We ran r²SCAN on substitutional As on an Si site at the coincidence interface between tetragonal MoSi2(110) and Ru(0001) (most stable site, one solute atom per 1.24 nm², matched at 7:19 surface cells, rotated by 4.2°, Ru strained by 1.6% and 1.3%) (remark: an idealized interface, with no sites tried inside the Ru) and found that its d_min(As-Ru) at the As solute is 2.43 Å, its d_min(As-Mo) at the As solute is 2.55 Å, its d_min(As-Si) at the As solute is 2.60 Å, its Bader partial charge of the As impurity atom is -0.51 e and its atomic volume of the As solute (Voronoi) is 14.0 Å³.